Calculated properties

According to ωB97M-V//ωB97X-D3(BJ), gaseous CoCp(py) (name: (cyclopentadienyl)(pyridine)cobalt) has a Co 3d share of the orbital emptied by vertical ionization of 88 %, a C 2p share of the orbital emptied by vertical ionization of 10 % and a root-mean-square radius of the orbital emptied by vertical ionization of 1.2 Å.

At the ωB97M-V//ωB97X-D3(BJ) level, gaseous CoCp(CO)(SMe2) (name: carbonyl(cyclopentadienyl)(dimethyl sulfide)cobalt) (remark: a ground state's spin is unsure) shows a Co 3d share of the orbital emptied by vertical ionization of 69 %, a C 2p share of the orbital emptied by vertical ionization of 21 % and a root-mean-square radius of the orbital emptied by vertical ionization of 1.4 Å.